formula & symmetry & case & functional & remark & result \\
\hline
BiNbLi$_2$O$_6$ & R$\bar{3}$, No. 148 & (11$\bar{2}$0)-oriented surface, 5.2 Å thick film & HSE06@PBE & - & ionization energy 7.98 eV \\
InGa4Al3Sb8 & Pm & - & PBE & doubtful: it includes the strain energy of another functional's geometry & formation energy -0.15 eV per atom \\